Simulation summary

At the r²SCAN level, the (101̄3)[12̄10] symmetric tilt grain boundary of hcp Hf shows a shortest Hf-Hf contact of 3.01 Å.